Computed values

compound & symmetry & case & theory & remark & result \\
\hline
Ba$_{4}$C$_{2}$N$_{4}$Br$_{2}$ICl & P1 & - & GGA-PBEsol & - & theoretical smallest direct gap 3.884 eV \\
YCu$_{2}$BiO$_{2}$Se$_{2}$ & Cmm2 & under an applied pressure of 15 GPa & HSE & - & theoretical E$_{g}$ 2.35 eV \\
UFeS3 & Cmcm & +1.6% uniaxial strain along [001] & OFR2 & - & mean density of states in a window of roughly ±0.2 eV centred on E$_{F}$ 0.664 states/eV per atom; spin polarization near the Fermi level 98.01 %; maximum local spin moment 1.911 μB \\
TiSn$_{3}$S$_{8}$ & R$\bar{3}$m & (11$\bar{2}$0) biaxial strain, ε = -2% & r²SCAN & - & ΔE vs. the undeformed cell 6.197 meV atom⁻¹; mean in-plane stress σ$_{∥}$ (positive = tensile) -2.108 GPa \\
Hf5Zr3Pt2Cu2 & Cm & at 3 GPa & GGA-PBEsol & - & mean density of states in a window of roughly ±0.4 eV centred on E$_{F}$ 0.654 states/eV per atom \\
SnSeS & P2/m & - & HSE & doubtful: it includes the strain energy of another functional's geometry & formation energy -0.16 eV atom⁻¹ \\
NaTiS$_{2}$ & P$\bar{3}$m1 & - & GGA-PBEsol & - & elastic modulus C$_{13}$ 36.75 GPa; elastic modulus C$_{33}$ 125.1 GPa; elastic modulus C$_{44}$ 37.22 GPa; Hill-averaged Poisson ratio 0.240; polycrystalline longitudinal sound velocity 6.227 km s⁻¹; polycrystalline transverse sound velocity 3.640 km s⁻¹ \\
β-acetonitrile (C$_{2}$H$_{3}$N) & - & - & DD-PBE0 & - & theoretical smallest direct gap 10.98 eV \\
CdMn$_{3}$Se$_{2}$Te$_{2}$ & R3m & under an applied pressure of 2 GPa & HISS & not the ground state & maximum local spin moment 4.621 μB \\
NaGaGeO$_{4}$ & I$\bar{4}$ & - & GGA-PBEsol & - & theoretical smallest direct gap 3.472 eV \\
ZrTa4Mo & Amm2 & -1.5% biaxial strain in the (010) plane & SCAN+rVV10 & - & theoretical E$_{g}$ 0.00 eV \\
MnRb$_3$H$_6$ & Fm$\bar{3}$m & - & GGA-PBEsol & - & net magnetic moment μ 0.20 μ_B/atom \\
BaRhIrSn$_{2}$ & I$\bar{4}$m2 & - & PET-OMAD-S (machine-learned potential) & - & cell volume per atom 23.3 Å³/atom \\
C$_{2}$HgN$_{2}$O$_{2}$ & C2/m & - & r2SCAN+D4 & - & CBM effective mass 2.19 m_0 \\
FeCoNi$_{6}$ & P4/mmm & - & GGA-PBEsol & - & frequency of the lowest Γ-point optical mode (negative values denote imaginary frequencies) 151.1 cm^-1 \\
Ni4Al3 & I4/mmm & - & GGA-PBEsol & - & cell volume per atom 11.9 Å³/atom \\